Simulation summary

Compound, Symmetry, Method, Colour CIELAB (L*), Colour CIELAB (a*), Colour CIELAB (b*), Colour CIELAB (C*)
Zr2Si2SeS, "P4mm, No. 99", DFT (r2SCAN), 72, -2, 1, 3
1T-VSe2, P-3m1, r2SCAN+rVV10, 72, 0.00, 14, 14
IrFe, "I4_1/amd, No. 141", DFT (r2SCAN), 86, -2, 1, 2
InPtRhHf, "F-43m, No. 216", DFT (r2SCAN), 66, -4, -9, 10
FeMn2Si, "I4/mmm, No. 139", DFT (r2SCAN), 77, 0.00, 0.00, 0.00
Y3Te2Se2, "C2/m, No. 12", r2SCAN+rVV10, 56, -6, -9, 11
TiRhIrIn, I-4m2, DFT (r2SCAN), 77, 2, -3, 4
Zn3NiTi2, "P6/mmm, No. 191", DFT (r2SCAN), 80, -1, 4, 4
ZnNi2Mg, "I4/mmm, No. 139", DFT (r2SCAN), 80, -1, 17, 17
SnCuPtPd, "F-43m, No. 216", DFT (r2SCAN), 78, 0.00, 21, 21
Pt3Eu2Si5, "Ibam, No. 72", DFT (r2SCAN), 72, 3, 1, 3
ZrHfSc2P4, "P2/m, No. 10", DFT (r2SCAN), 65, -1, -7, 7
CaCu3Ga2, P6/mmm, DFT (r2SCAN), 79, 2, 0.00, 2
IrBaAsF, "P4/nmm, No. 129", DFT (r2SCAN), 64, -5, 0.00, 5
MoTaC, "P4/nmm, No. 129", DFT (r2SCAN), 80, -2, 6, 7
LuCu5, F-43m, DFT (r2SCAN), 83, -2, 4, 4